Task: estimate the PET-OMAD-S (machine-learned potential) result for Hf2Nb2B3 in C2/m (+2% biaxial strain in the (001) plane, other dimensions held).
Answer: strain energy 12.82 meV atom⁻¹ and mean in-plane normal stress in the tension-positive convention 7.084 GPa

Q: What does HSE give for the Fe-Co-Pt compound FeCo4Pt in P6/mmm?
A: The average DOS within approximately ±0.2 eV of the Fermi level is 0.385 states/eV per atom, the spin polarization around the Fermi energy is -45.98 % and the largest local spin magnetic moment μ_spin is 3.292 μB.